Calculated properties

According to DFT-PBEsol, a pseudomorphic Co monolayer on Ru(0001) (remark: the added element's arrangement is assumed) has a Co d-band center relative to EF, topmost layer of -1.24 eV.
According to HSE06 on r2SCAN geometries, an In atom (bonded to 5 O; 3.84 Å from the defect) at an O vacancy (charge 0; the missing O was bonded to 2 In and 1 Ga; nearest metals Ga at 1.9 Å, In at 1.9 Å, In at 2.4 Å, Zn at 3.3 Å and Zn at 3.4 Å) in low-density amorphous InGaZnO4 (4.75 g/cm³) (remark: such values missed their lab check, which had only other elements; a learned potential made the glass; the structure isn't a minimum in HSE06; the sign means little, as η is near 1) has a ¹¹⁵In C_Q of 271 MHz.
According to r2SCAN+rVV10, the etch step (*O)Si(OH)3 + H2O(g) → *OH + Si(OH)4(g) (H2O breaking the last Si-O back bond; once the site has reacted with 2 H2O) on amorphous SiO2 with 4.1 OH per nm² (at the Si that starts bonded to O at 1.62, O at 1.63, O at 1.63 and O at 1.63 Å, whose 1.63 Å bond breaks, 1.45 nm² cell) (remark: one patch of a glass that a learned potential made; one site of one small amorphous model; the surface is metastable, as it has a lower form) has a ZPE correction to Ea (adsorbed state → TS) of -0.08 eV, a change in zero-point energy from the separated reactants to the transition state of 0.03 eV, a ΔZPE for reactant adsorption of 0.1 eV and a ZPE contribution to the overall reaction energy (reactants and products both separated) of 0.00 eV.